Task: estimate the r²SCAN+rVV10, against HSE06's band edges result for a Co$_{Te}$ center in BaTeS$_{3}$ in Pnma.
Answer: defect's donor level, below the conduction-band bottom 1.91 eV, defect's acceptor level, above the valence-band top 1.20 eV and defect's deepest level, from the nearer band edge 1.20 eV

Task: estimate the r²SCAN+rVV10, against HSE06's band edges result for a Ge$_{Se}$ center in HgMg$_{2}$Se$_{3}$ in Cc.
Answer: defect's donor level, below the conduction-band bottom 1.12 eV, defect's acceptor level, above the valence-band top 1.53 eV and defect's deepest level, from the nearer band edge 1.08 eV

Q: What does r²SCAN+rVV10, against HSE06's band edges give for a Mo$_{P}$ center in AuSr$_{2}$P in P2$_{1}$/m?
A: The defect's donor level, below the conduction-band bottom is 0.31 eV and the defect's deepest level, from the nearer band edge is 0.56 eV.

Q: What does a hydrogen-like model (on r²SCAN+rVV10's band mass) give for an Al$_{i}$ center in Cd$_{3}$HgS$_{4}$ in P$\bar{4}$3m (remark: a hydrogen-like estimate)?
A: The defect's donor level, below the conduction-band bottom is 0.01 eV and the defect's deepest level, from the nearer band edge is 0.13 eV.

Task: estimate the r²SCAN, against HSE06's band edges result for a Bi$_{Sn}$ center in Sn$_{2}$BeMgP$_{4}$ in I$\bar{4}$.
Answer: defect's donor level, below the conduction-band bottom 1.21 eV, defect's acceptor level, above the valence-band top 1.23 eV, defect's deepest level, from the nearer band edge 0.67 eV, peak of the defect's emission 1.02 eV and defect's classical barrier to capture 1.35 eV

Task: estimate the r²SCAN, against HSE06's band edges result for a H$_{i}$ center in Sr$_{3}$(BO$_{3}$)$_{2}$ (strontium orthoborate) in R$\bar{3}$c.
Answer: defect's donor level, below the conduction-band bottom 2.72 eV, defect's deepest level, from the nearer band edge 2.72 eV, defect's acceptor level, above the valence-band top 3.56 eV and formation energy of interstitial H⁺ at the valence-band top, from H2 gas -1.30 eV

Q: What does a hydrogen-like model (on r²SCAN's band mass) give for interstitial Na in vysotskite (PdS) in P42/m (remark: a hydrogen-like estimate)?
A: The defect's donor level, below the conduction-band bottom is 0.02 eV and the defect's deepest level, from the nearer band edge is 0.02 eV.

Task: estimate the r²SCAN+rVV10, against HSE06's band edges result for a Mg$_{i}$ center in Ga$_{2}$InAg$_{3}$Se$_{6}$ in I$\bar{4}$.
Answer: defect's donor level, below the conduction-band bottom 0.16 eV and defect's deepest level, from the nearer band edge 0.16 eV

Task: estimate the r²SCAN, against HSE06's band edges result for Cu on Ge's site in GeNb2O6 in C2/c.
Answer: defect's donor level, below the conduction-band bottom 1.87 eV, defect's acceptor level, above the valence-band top 1.32 eV, defect's deepest level, from the nearer band edge 1.32 eV, peak of the defect's emission 0.73 eV and defect's classical barrier to capture 0.20 eV

Q: What does a hydrogen-like model (on r²SCAN's band mass) give for an Ag$_{i}$ center in Sn$_{3}$Zn$_{3}$Cu$_{6}$Se$_{4}$S$_{8}$ in Cm (remark: a hydrogen-like estimate)?
A: The defect's donor level, below the conduction-band bottom is 0.01 eV and the defect's deepest level, from the nearer band edge is 0.01 eV.

Q: What does r²SCAN, against HSE06's band edges give for a Cr$_{Zr}$ center in polar orthorhombic zirconium(IV) oxide?
A: The defect's donor level, below the conduction-band bottom is 3.97 eV, the defect's acceptor level, above the valence-band top is 2.08 eV, the defect's deepest level, from the nearer band edge is 2.08 eV, the peak of the defect's emission is 2.24 eV and the defect's classical barrier to capture is 1.07 eV.

Task: estimate the a hydrogen-like model (on r²SCAN's band mass) result for an Al$_{i}$ center in Bi$_{2}$CaO$_{6}$ in P$\bar{3}$1m (remark: a hydrogen-like estimate).
Answer: defect's donor level, below the conduction-band bottom 0.04 eV